binary-encounter-Bethe (BEB) theory on G0W0 levels//ωB97X-D3(BJ) run on gaseous MoFCl5, name: pentachlorofluoromolybdenum (remark: not checked against measurements) finished: peak value of the total electron ionisation cross-section Q_ion = 22.6 Å², position of the maximum in the electron ionisation cross-section = 73 eV
binary-encounter-Bethe (BEB) theory on G0W0 levels//ωB97X-D3(BJ) run on gaseous CoCp(CNMe), name: (cyclopentadienyl)(methyl isocyanide)cobalt (remark: not checked against measurements) finished: peak value of the total electron ionisation cross-section Q_ion = 24.2 Å², position of the maximum in the electron ionisation cross-section = 80 eV
binary-encounter-Bethe (BEB) theory on G0W0 levels//ωB97X-D3(BJ) run on gaseous POCl3, name: phosphoryl chloride (remark: this method missed its lab check) finished: peak value of the total electron ionisation cross-section Q_ion = 13.6 Å²
binary-encounter-Bethe (BEB) theory on G0W0 levels//ωB97X-D3(BJ) run on gaseous ZrCl4(NCMe), name: (acetonitrile)tetrachlorozirconium (remark: not checked against measurements) finished: peak value of the total electron ionisation cross-section Q_ion = 24.8 Å², position of the maximum in the electron ionisation cross-section = 70 eV
binary-encounter-Bethe (BEB) theory on G0W0 levels//ωB97X-D3(BJ) run on gaseous BCl2(OSiMe3), name: dichloro(trimethylsiloxy)borane (remark: this method missed its lab check) finished: peak value of the total electron ionisation cross-section Q_ion = 22.2 Å²
binary-encounter-Bethe (BEB) theory on G0W0 levels//ωB97X-D3(BJ) run on gaseous Bi(OH)2, name: dihydroxobismuth (remark: this method missed its lab check) finished: peak value of the total electron ionisation cross-section Q_ion = 8.87 Å²
binary-encounter-Bethe (BEB) theory on G0W0 levels//ωB97X-D3(BJ) run on gaseous Zr(MeCp)2Me, name: methylbis(methylcyclopentadienyl)zirconium (remark: not checked against measurements) finished: peak value of the total electron ionisation cross-section Q_ion = 40.1 Å², position of the maximum in the electron ionisation cross-section = 68 eV
binary-encounter-Bethe (BEB) theory on G0W0 levels//ωB97X-D3(BJ) run on gaseous HfCp(OH)2, name: (cyclopentadienyl)dihydroxohafnium (remark: not checked against measurements) finished: peak value of the total electron ionisation cross-section Q_ion = 21.7 Å², position of the maximum in the electron ionisation cross-section = 73 eV
binary-encounter-Bethe (BEB) theory on G0W0 levels//ωB97X-D3(BJ) run on gaseous Ga(SiH3), name: (silyl)gallium (remark: this method missed its lab check) finished: peak value of the total electron ionisation cross-section Q_ion = 9.21 Å²
binary-encounter-Bethe (BEB) theory on G0W0 levels//ωB97X-D3(BJ) run on gaseous NsBu2, name: di-sec-butylaminyl radical (remark: this method missed its lab check) finished: peak value of the total electron ionisation cross-section Q_ion = 25.6 Å²
binary-encounter-Bethe (BEB) theory on Hartree-Fock orbitals with an ωB97M-V threshold run on gaseous Ge(SiMe3)Cl3, name: trichloro(trimethylsilyl)germane (remark: this method missed its lab check) finished: peak value of the total electron ionisation cross-section Q_ion = 23.3 Å²
binary-encounter-Bethe (BEB) theory on Hartree-Fock orbitals with an ωB97M-V threshold run on gaseous borazine (remark: this method missed its lab check) finished: peak value of the total electron ionisation cross-section Q_ion = 12.1 Å²